Simulation summary

When monoclinic Ag2CdSnSe3S in Cm, No. 8 is calculated with r2SCAN+rVV10, the shear modulus μ is 12 GPa and the Young's modulus of elasticity is 33 GPa.